Crystal & Space group & Case & Functional & Polycrystalline longitudinal elastic wave velocity vl [km/s] & Polycrystalline shear wave velocity [km/s] & Debye temperature from elastic constants [K] \\
\hline
rhombohedral ordered Ge0.5Si0.5C & R3m, #160 & +2.4% biaxial strain in the (0001) plane & PBEsol & 8.883 & 5.724 & 815.7 \\